Calculated properties

H-covered Si(110) surface, apart from the reacting sites, reaction SiH2Cl2(g) → SiHCl2* + H* (dissociative adsorption) at two bonded surface atoms (bare Ge and bare Ge), 1.25 nm² slab cell / transition-state theory on HSE06-D3(BJ)//r²SCAN+rVV10 with a CCSD(T) cluster correction (remark: r2SCAN+rVV10 missed its lab check on barriers) / log10 of the surface reaction rate constant in s⁻¹, starting from the adsorbed state, at 800 °C: 8.0 / log10 of the surface reaction rate constant in s⁻¹, starting from the adsorbed state, at 1000 °C: 8.6
hydroxylated α-Al2O3(0001) surface (15.3 bridging OH nm⁻²), reaction O-SiMe3* + NH3 → O-H* + SiMe3(NH2) (inhibitor's displacement; following O-H* + SiMe3(NMe2) → O-SiMe3* + HNMe2; the grafted Si is bonded to one O of the surface), 1.37 nm² slab cell / transition-state theory on r²SCAN+rVV10 (remark: not checked against measurements) / log10 of the surface reaction rate constant in s⁻¹, starting from the adsorbed state, at 300 °C: -8.2 / log10 of the surface reaction rate constant in s⁻¹, starting from the adsorbed state, at 400 °C: -5.3
Si(110) with a monolayer of H (one on each outermost Si atom), etch step (*Si)(*SiH)2SiF + HF(g) + HF(g) → (*SiH)2SiF2 + *SiH + HF(g) (HF breaking the Si-Si back bond, with a second HF as the proton's relay), periodic slab with a lateral area of 1.25 nm² / transition-state theory on HSE06-D3(BJ)//r²SCAN+rVV10 with a CCSD(T) cluster correction (remark: r2SCAN+rVV10 missed its lab check on barriers) / log10 k (k in s⁻¹, reaction from the adsorbed state, 25 °C): -21.6 / log10 k (k in s⁻¹, reaction from the adsorbed state, 250 °C): -6.9 / log10 k (k in s⁻¹, reaction from the adsorbed state, 600 °C): 1.0
otherwise hydrogen-terminated Ge(001) 2x1 surface, reaction SiH3* → SiH* + H2(g) (elimination from an adsorbed fragment; the group's H leaves with one of its own H atoms) at the two atoms of one dimer (Ge-SiH3 and Ge-H), 2.56 nm² slab cell / transition-state theory on r²SCAN+rVV10 (remark: not checked against measurements) / common logarithm of the reaction rate constant over the barrier (s⁻¹) at T = 300 °C: -4.8 / common logarithm of the reaction rate constant over the barrier (s⁻¹) at T = 400 °C: -2.1 / common logarithm of the reaction rate constant over the barrier (s⁻¹) at T = 500 °C: -0.1
hydroxylated (101) surface of α-cristobalite SiO2, 4.9 OH nm⁻², all single silanols, reaction O-Zr(NMe2)3* + NH3 → O-Zr(NH2)(NMe2)2* + HNMe2 (co-reactant's ligand exchange; following O-H* + Zr(NMe2)4 → O-Zr(NMe2)3* + HNMe2; the grafted Zr is bonded to one O and one OH of the surface), 1.63 nm² slab cell / transition-state theory on HSE06-D3(BJ)//r²SCAN+rVV10 (remark: r2SCAN+rVV10 missed its lab check on barriers; a barrierless path may exist; a lower path may exist) / log10 of the surface reaction rate constant in s⁻¹, starting from the adsorbed state, at 300 °C: 2.9 / log10 of the surface reaction rate constant in s⁻¹, starting from the adsorbed state, at 400 °C: 4.3
β-Si3N4(0001) with surface group densities of 6.0 nm⁻² for OH and 6.0 nm⁻² for NH, etch step (*N)2SiF2 + HF(g) + NH3(g) → (*N)SiF3 + *NH + NH3(g) (HF breaking the Si-N back bond, with NH3 as the proton's relay; once the site has reacted with 1 HF; the site also has a dative bond to *NH2), periodic slab with a lateral area of 1.50 nm² / transition-state theory on rev-vdW-DF2//r²SCAN+rVV10 (remark: r2SCAN+rVV10 missed its lab check on barriers; a higher saddle may lie on the way; a lower adsorbed state, with the proton already passed, may exist; a lower path may exist; a proton is already shared or passed in the adsorbed state; the saddle covers only a later part of the step; the surface is metastable, as it has a lower form) / log10 k (k in s⁻¹, reaction from the adsorbed state, 25 °C): -16.3 / log10 k (k in s⁻¹, reaction from the adsorbed state, 250 °C): -3.9 / log10 k (k in s⁻¹, reaction from the adsorbed state, 600 °C): 2.8
clean Si(001)-(2×1) under +1.5% biaxial strain, reaction P (adatom) + Si (top layer) → P (top layer) + Si (adatom) (an adatom's exchange into the top layer), 2.44 nm² slab cell / transition-state theory on RPBE//r²SCAN+rVV10 (remark: not checked against measurements; a bare dimer is flat rather than buckled in some state; on this stretched face a flat dimer may be lower) / common logarithm of the reaction rate constant over the barrier (s⁻¹) at T = 400 °C: 6.0 / common logarithm of the reaction rate constant over the barrier (s⁻¹) at T = 600 °C: 7.6 / common logarithm of the reaction rate constant over the barrier (s⁻¹) at T = 800 °C: 8.6 / common logarithm of the reaction rate constant over the barrier (s⁻¹) at T = 1000 °C: 9.3